DFT results

According to HSE06 (on a learned potential's structures, which DFT didn't relax again where its forces were small, with any size correction from that potential's own relaxations, and in HSE06's lattice), Nd2Ta2O7Cl2 (space group C2/m) (remark: here with no correction for the supercell's size) has an O vacancy migration barrier for 3D diffusion (HSE06) of 2.59 eV.
According to a search for hops corrected in HSE06 (with a learned potential, which alone relaxed some or all structures), LTT La2NiO4 (remark: here with no correction for the supercell's size) has an O vacancy migration barrier for 3D diffusion (HSE06) of 0.75 eV.
At the a search for hops corrected in HSE06 (with a learned potential, which alone relaxed some or all structures) level, T1-phase NaNbO3 (remark: here with no correction for the supercell's size) shows an O vacancy migration barrier for 3D diffusion (HSE06) of 0.38 eV.
According to a search for hops corrected in HSE06 (with a learned potential, which alone relaxed some or all structures), Ba4Hf3O10 (space group I4/mmm) (remark: here with no correction for the supercell's size) has an O vacancy migration barrier for 3D diffusion (HSE06) of 1.78 eV.
According to HSE06 (on a learned potential's structures, which DFT didn't relax again where its forces were small, with any size correction from that potential's own relaxations, and in HSE06's lattice), Ti2VO6 (space group P4_2/mnm) (remark: here with no correction for the supercell's size) has an O vacancy migration barrier for 3D diffusion (HSE06) of 1.63 eV.
According to HSE06 (on a learned potential's structures, which DFT didn't relax again where its forces were small, with any size correction from that potential's own relaxations, and in HSE06's lattice), cubic Lu2Ge2O7 (remark: here with no correction for the supercell's size) has an O vacancy migration barrier for 3D diffusion (HSE06) of 0.53 eV.